formula  space group  system  method  result
ScBiO<sub>3</sub>  Cc, #9  ε<sub>biax</sub> = -3.6% in the (100) plane  r2SCAN  calculated band gap 2.87 eV
Bi (elemental bismuth)  -  sheet  PBEsol  ionization potential 4.15 eV
TaSSe  P-6m2, #187  constrained to the MoSSe lattice  optB88-vdW  density of states within about 0.2 eV of the Fermi level 0.841 states/eV per atom
SnGeO<sub>2</sub>  Cmc2<sub>1</sub>, #36  P = 1 GPa  HSE06@PBE  calculated band gap 2.17 eV